Crystal; Space group; Method; Result
SrMg5Bi4; P-3m1; HSE06; calculated band gap 0.59 eV
hexagonal LiAuCl2; P6_222; HSE06; volume 31.4 Å³/atom